CuAu-type In0.5Ga0.5As, Cu-for-Ga substitution, ordered alloy, ground-state structure in each charge state by DD-r2SCAN (remark: not checked against measurements) => ΔV_rel (q = -1, EF = EV) -5.8 Å³, defect relaxation volume in charge state -1 at EF = E_CBM -21.7 Å³, dΔE_f/dε for (001) in-plane biaxial strain (positive in tension), q = -1, εF = 0 at the VBM 1 meV/%, uniaxial-stress strain coefficient of the formation energy along [100], indexed in the tetragonal cell, tensile strain positive, q = -1, Fermi energy at the valence-band edge 0 meV/%
GaInO4Zn (space group P2/m, #10), defect pair of a F-for-O substitution and a Li-for-Zn substitution, Ga and Zn ordered in rows, charge +1, spin 1/2, on the O site with 3 In and 1 Zn at a mean 2.12 Å, about Cs symmetry, nucleus: Li with 4 O at 1.90 to 2.13 Å and 1 F at 2.08 Å, part of the defect, 2.13 Å from the atom with the most spin by HSE06 => smallest-magnitude principal value of the ⁷Li hyperfine tensor 2.51 MHz, ⁷Li A-tensor eigenvalue with the second-largest absolute value -3.72 MHz, largest-magnitude principal value of the ⁷Li hyperfine tensor -4.28 MHz
non-crystalline In–Ga–Zn oxide with [In]:[Ga]:[Zn] = 4:1:1, O atom (bonded to 2 In and 1 Ga; 3.87 Å from the defect) at an O vacancy (charge +2; the missing O was bonded to 4 In; nearest metals In at 2.2 Å, In at 2.2 Å, In at 2.7 Å, In at 3.4 Å and In at 3.7 Å) by r²SCAN (remark: such values missed their lab check; a learned potential made the glass; includes a lasting rearrangement of the glass) => ¹⁷O quadrupole coupling constant (C_Q) 4.08 MHz, electric field gradient asymmetry parameter 0.56
the reactant complex of the gas-phase ligand exchange SiCl(CH3)3 + Al(CH3)3 → Si(CH3)4 + Al(CH3)2Cl, singlet by r2SCAN-D4//ωB97X-D3(BJ) (remark: not checked against measurements) => 298 K enthalpy referenced to the isolated reactants -35.6 kJ mol⁻¹
a free-standing (001) film of 6 cation layers cut from polar orthorhombic (Pca21) HfO2, polar axis c, at -1.5% biaxial strain, with 1 × (OH⁻ added on the positive face and H⁺ added on the negative face) per 25 Å² cell by r2SCAN+rVV10 (remark: not checked against measurements) => surface energy σ (mean of both faces, relative to the equally strained crystal and free H2O at 0 K) 1.58 J/m2, energy relative to the bulk monoclinic (P21/c) phase without strain and free H2O at 0 K 487.2 meV per cation, energy of the corresponding bulk at the same strain with respect to unstrained monoclinic (P21/c) bulk 69.4 meV per cation
reaction RuCp2* → Ru(cyclo[CCHCHCHCH])(Cp)* + H* on Ru(0001) precovered with 5.0 O per nm², slab cell with a surface area of 1.59 nm² by rev-vdW-DF2 => breaking C-H bond distance at the TS 1.56 Å, ν‡ (magnitude of the imaginary frequency, fixed slab) 797 cm^-1, q_Bader(ads) at the TS 0.02 e, E_ZPE(TS) − E_ZPE(IS) -0.18 eV
Ni2Si (space group Pnma), O migration by the interstitial mechanism, in the fastest direction, along [010], under 1 bar of O2, as if the solution stayed dilute and no compound formed by r2SCAN+rVV10 + harmonic transition-state theory on rescaled r2SCAN geometries and vibrations (remark: not checked against measurements) => log₁₀[Φ/(atoms m⁻¹ s⁻¹)] at 100 °C 2.8, log₁₀[Φ/(atoms m⁻¹ s⁻¹)] at 400 °C 9.2, log₁₀[Φ/(atoms m⁻¹ s⁻¹)] at 800 °C 12.3
the gas-phase dissociative ionization e⁻ + SiCl3(OCH2CF3) → SiCl3 + OCH2CF3⁺ (rearranged) + 2 e⁻ by r2SCAN-D4//ωB97X-D3(BJ) (remark: not checked against measurements) => thermodynamic threshold (T = 0 K) 12.61 eV
reaction AlCpI* → AlI* + (Cp)* on Al/Ir-terminated IrAl(110) by RPBE//rev-vdW-DF2 (remark: DFT didn't follow the whole path) => forward activation barrier from the adsorbed reactant 0.84 eV
180° DW on (10-10) in wurtzite-type Al0.667Y0.333N, zigzag inversion domain wall IDB*, one random distribution of the alloying elements, 216 sites in the model by LDA on r2SCAN+rVV10 geometries (remark: not checked against measurements) => wall energy 130 mJ/m², mean barrier for uniform one-step translation of the domain wall without kinks or nuclei 338 mJ/m²
gas-phase reaction NbMe5 + H2O → NbMe4(OH) + CH4 by PBE0-D3(BJ) (remark: not checked against measurements; the barrier from the reactants' complex may be much higher) => enthalpy of activation at 298 K (one step, relative to separated reactants) 12.7 kJ mol⁻¹, Eyring activation entropy of one step at 298 K and 1 bar, with separated reactants as reference -167 J/(mol K)
Ti (space group P63/mmc, #194), neutral monovacancy by r²SCAN (remark: not checked against measurements) => formation energy E_f 2.34 eV
(100) face of bare copper, ordered monolayer of the thiol C12H26S (R-SH → RS* + ½ H2, R = dodecyl), 3.94 × 10¹⁴ molecules/cm², 1 per cell by rev-vdW-DF2 (remark: not checked against measurements; without the metal adatoms that real thiolates bind) => energy change per molecule on reaction of the gas with the uncoated surface (negative if energy is released) -2.41 eV, SAM formation energy per area vs the unfunctionalized surface and gas-phase precursor (favorable when negative) -9.5 eV/nm²
Al(C2H5)3* + CuI* → Al(C2H5)3I* + Cu* on θ-CuAl2(001) (Al termination) by rev-vdW-DF2 (remark: the surface itself rearranges; further bonds break past the saddle) => breaking Cu-I bond distance at the TS 3.01 Å, Al-I bond length in the transition state (forming bond) 3.38 Å, ν‡ (magnitude of the imaginary frequency, fixed slab) 76 cm^-1, q_Bader(ads) at the TS -2.15 e, E_ZPE(TS) − E_ZPE(IS) 0.05 eV
reaction Co(acac)3(g) + 3/2 SiH3Cl(g) → CoSi(s) + 9/4 CH3CHCHC(CH3)O(g) + 1/2 SiHCl3(g) + 15/4 CO(g) + 7/2 H2(g), acac: acetylacetonate by r2SCAN+rVV10//rev-vdW-DF2 (remark: this method missed its lab check, putting depositions too far uphill) => ZPE-uncorrected reaction energy (electronic energies only) 6.23 eV, ΔG at 200 °C with each gas at 1 bar -0.03 eV, ΔG at 300 °C with each gas at 1 bar -1.17 eV, ΔG at 400 °C with each gas at 1 bar -2.30 eV
gas-phase SnH3(NH2) fragmenting into SnH2(NH2) and atomic hydrogen by PBE0-D3(BJ)//ωB97X-D3(BJ) (remark: not checked against measurements) => 0 K bond dissociation energy 2.95 eV
the gas-phase reaction WOF → WO + F by RPBE//PBE0-D3(BJ) (remark: spin-orbit coupling is treated only roughly; a ground state's spin is unsure) => ΔH_298K of reaction 569.9 kJ mol⁻¹
BN (space group F-43m, #216), H interstitial defect by r2SCAN with HSE06 band edges (remark: not checked against measurements) => most positive stable charge state 1 e, lowest charge state that is stable -1 e
amorphous In-Ga-Zn oxide (In:Ga:Zn = 1:1:4), Zn atom (with a share of the trapped electrons; neighbours O at 2.03, 2.03 and 2.04 Å; nearest metal Zn at 2.67 Å; 1.66 Å from the defect) at an O vacancy holding one H (charge -1; as H on metal; the missing O was bonded to 1 Ga and 2 Zn; nearest metals Zn at 1.6 Å, Zn at 1.7 Å, Zn at 2.1 Å, Zn at 2.2 Å and Zn at 3.3 Å) by LAK ΔSCF on r2SCAN geometries (remark: not checked against measurements; a learned potential made the glass; it may ionize in a larger cell; metals trap two of the electrons, and in HSE06 such forms are almost never as stable as charge +1; includes a lasting rearrangement of the glass; without the cell's charged background, about 0.2 eV higher per unit of positive charge) => XPS chemical shift ΔEb of the Zn 2p level relative to its mean in the defect-free film -0.03 eV
the gas-phase reaction [In(NH2)3]2 → 2 In(NH2)3 by PBE0-D3(BJ) (remark: not checked against measurements) => enthalpy change of dissociation at 298 K 188.5 kJ mol⁻¹, ΔS of reaction at T = 298 K and p = 1 bar 171 J/(mol K)
organosilica glass (SiCOH) with equimolar CH3 and Si (model composition Si22C22O33H66), one triplet O2 molecule, static, min.-energy site, 1 cell, d(center–nearest atom) = 2.17 Å in pristine glass, min. contact d(O···H) = 2.57 Å by r2SCAN+rVV10 (remark: the glass is a bond-switching model; the search can miss sites where the gas takes an electron or reacts) => sum of the net Bader charges of the molecule's atoms -0.02 e, fraction of the gas-phase spin moment remaining localized on the molecule 0.99, bond distance within the molecule 1.225 Å, largest atomic displacement u_max (glass atoms only) 0.61 Å, strain energy stored in the glass 0.04 eV
the reaction cyclo[CH(SiI2)CHCHCHCH]* → (Cp)* + SiI2* on Si-terminated CoSi2(111) by r2SCAN+rVV10//rev-vdW-DF2 (remark: not checked against measurements) => ΔE_rxn (species adsorbed separately) -0.08 eV
monoclinic ZrO2 (space group P21/c), Ca on Zr's site, net spin 1 μB at charge -1 and 0 μB at charge -2 by HISS (remark: one charge is never the lowest (negative U); such values missed their lab check) => effective phonon energy ħΩ in charge state -1, along the -1/-2 configuration coordinate 39 meV, lattice relaxation energy in charge state -2, starting from the relaxed structure of charge state -1 1.50 eV, Huang–Rhys factor for lattice relaxation after the charge-state change -1 → -2, evaluated in charge state -2 32, effective phonon energy ħΩ in charge state -2, along the -1/-2 configuration coordinate 42 meV, full width at half maximum of the emission band at 0 K for electron capture at charge -1 0.62 eV
an S vacancy near the interface of amorphous HfO2 on monolayer MoS2, 1.5 Å into the monolayer MoS2 from interface 2, at a site bonded to 3 Mo by HSE06+D3(BJ) (remark: one site in one model; a broken-symmetry spin state) => total spin magnetisation in charge state -1 1 μB, d(Mo–Mo), shortest across the vacancy in the -1 charge state 3.08 Å, max. Hirshfeld spin per atom (Mo, q = -1) 0.63 μB